triclinic MgCoGe$_2$O$_6$ in P$\bar{1}$, no. 2 / r2SCAN+U / rms displacement of Ge along the a axis at 298 K 0.062 Å / Ge rms displacement from equilibrium along b, ⟨u_b²⟩^(1/2), at 298 K 0.063 Å / rms vibrational amplitude of germanium in the c direction at 298 K 0.063 Å / rms displacement of O along the a axis at 298 K 0.075 Å / O rms displacement from equilibrium along b, ⟨u_b²⟩^(1/2), at 298 K 0.079 Å / rms vibrational amplitude of oxygen in the c direction at 298 K 0.079 Å